Ba$_2$CuAsP (Cmc2$_1$, No. 36) by r2SCAN+rVV10 → electronic density of states at the Fermi level N(E$_F$) 0.52 per eV per atom
Sc$_{11}$Pt$_4$Au$_9$ (Cmmm, No. 65) by r²SCAN → electronic density of states at the Fermi level N(E$_F$) 0.62 per eV per atom
Sr$_6$Sb$_3$O$_2$ (I4/mmm, No. 139) by r2SCAN+rVV10 → Re ε$_r$ at 633 nm wavelength 5.6, imaginary relative permittivity (2nk) at 633 nm 0.39
MgNi$_6$Ga$_5$ (Cmmm, No. 65) by r²SCAN → average volume per atom 12.2 A^3/atom
Na$_4$Pt$_3$O$_8$ (R$\bar{3}$m, No. 166) by r2SCAN shifted to the HSE06 gap → direct absorption onset at α = 1 μm⁻¹ 2.94 eV, computed absorption edge offset above E$_g$ 0.09 eV, direct absorption onset at α = 10 μm⁻¹ 4.19 eV, direct contribution to the absorption coefficient at 589 nm 0.00 per μm, photovoltaic efficiency limit of a 0.5 μm film from direct optical transitions 4.2 %
RbAgIBr6 (Imm2) by r2SCAN+rVV10 shifted to the HSE06 gap → refractive index n$_a$ at 589 nm 1.71, refractive index for 589 nm light polarised parallel to the b-axis 2.86, n (E ∥ c, λ = 589 nm) 3.24
Ag2TiSnS4 (Pmn21) by r²SCAN → shear modulus μ 8.7 GPa, E-modulus 24.4 GPa, transverse contraction ratio 0.40, crystal density 4.43 g/cm³, bulk modulus B 36.4 GPa, A$_U$ 3.1
Sc3Ni11Si4 (P63/mmc) by r²SCAN → electronic density of states at the Fermi level N(E$_F$) 0.74 per eV per atom
NaSbP2S6 (P21/c) by r2SCAN shifted to the HSE06 gap → direct absorption onset at α = 1 μm⁻¹ 2.91 eV, computed absorption edge offset above E$_g$ 0.11 eV, direct absorption onset at α = 10 μm⁻¹ 3.18 eV, direct contribution to the absorption coefficient at 589 nm 0.00 per μm, photovoltaic efficiency limit of a 0.5 μm film from direct optical transitions 5.3 %
TlBiGeS$_3$ (P2$_1$/m, No. 11) by r2SCAN+rVV10 → ΔE$_f$ -0.37 eV atom⁻¹
HfVW (Imma, No. 74) by r²SCAN → magnetic moment 0.00 μB per atom
C28H28CuN2O8 (P-1) by r2SCAN+rVV10 → average Bader volume of N 12.2 Å3, average Bader volume of H 5.9 Å3, average Bader volume of Cu 9.7 Å3, average Bader volume of C 9.7 Å3, average Bader volume of O 15.7 Å3
Ca$_2$N (calcium subnitride) (P$\bar{3}$m1, No. 164) by r2SCAN+rVV10 → average Bader volume of Ca 24.6 Å3, average Bader volume of N 22.2 Å3
K$_6$AgBr$_5$ (C2/m, No. 12) by r2SCAN+rVV10 → electron effective mass along a direction 19° from the reciprocal axis c* 1.0 m0, electron effective mass along a direction 19° from [100] 1.4 m0, electron mass parallel to the b-axis 1.7 m0
Ba$_5$VN$_5$ (C2/m, No. 12) by r2SCAN+rVV10 → shear modulus μ 14.1 GPa, E-modulus 37.0 GPa, transverse contraction ratio 0.31, crystal density 4.90 g/cm³, bulk modulus B 29.0 GPa, A$_U$ 4.6
Sr2NiIr3Si4 (P-4m2) by r²SCAN → electronic density of states at the Fermi level N(E$_F$) 0.56 per eV per atom
Mg$_3$Co$_2$Ga$_7$ (C2/c, No. 15) by r²SCAN → elastic modulus c$_{44}$ 56.6 GPa, elastic modulus c$_{55}$ 53.3 GPa, elastic modulus c$_{66}$ 34.8 GPa, elastic modulus c$_{15}$ 15.6 GPa, elastic modulus c$_{25}$ -6.0 GPa, elastic modulus c$_{35}$ 0.4 GPa
CaRuGe2 (P21/m) by r²SCAN → elastic modulus c$_{11}$ 177 GPa, elastic modulus c$_{12}$ 62.5 GPa, elastic modulus c$_{13}$ 66.9 GPa, elastic modulus c$_{22}$ 114 GPa, elastic modulus c$_{23}$ 86.6 GPa, elastic modulus c$_{33}$ 156 GPa
TlAgBaI4 (P21/m) by r2SCAN+rVV10 → energy above the convex hull 43 meV/atom, cohesive energy 3.08 eV atom⁻¹, crystal density 5.71 g/cm³, formation energy E$_f$ calculated with spin–orbit coupling (SOC) -1.111 eV atom⁻¹
InHfIrO$_6$ (P4$_2$nm, No. 102) by r2SCAN shifted to the HSE06 gap → computed absorption edge offset above E$_g$ 0.06 eV, direct absorption onset at α = 10 μm⁻¹ 2.24 eV, direct contribution to the absorption coefficient at 589 nm 4.2 per μm, photovoltaic efficiency limit of a 0.5 μm film from direct optical transitions 24.8 %
PuGe$_2$ (I4$_1$/amd, No. 141) by r²SCAN → elastic modulus c$_{11}$ 110 GPa, elastic modulus c$_{12}$ 48.6 GPa, elastic modulus c$_{13}$ 48.2 GPa, elastic modulus c$_{33}$ 93.9 GPa, elastic modulus c$_{44}$ 24.4 GPa, elastic modulus c$_{66}$ 57.5 GPa
NbW6Mo5 (Immm) by r²SCAN → mean Bader effective charge Q$_B$ of Nb 0.75 e, mean Bader effective charge Q$_B$ of W -0.17 e, mean Bader effective charge Q$_B$ of Mo 0.05 e
SrSiH (R-3m) by r²SCAN → width of the hyperbolic region 0.31 eV, average imaginary part of the interband relative permittivity (800–2500 nm) 2.9
Rb2ScV3F12 (R-3m) by HSE → computed single-spin-channel band gap 8.74 eV